Computed values

We ran DFT-LDA on a 3-layer stack of MoS2 in AbA CaC AbA stacking (sites lettered from the bottom, anions in capitals, doped by two symmetric gates, carriers at 300 K, atoms held fixed, steps are vacuum above minus below, each extrapolated to the plane midway between the outermost atoms) (remark: the same calculation in r2SCAN+rVV10 missed its lab check) and found that its ΔV at ne = 3×10¹³ cm⁻² is 0.0 mV.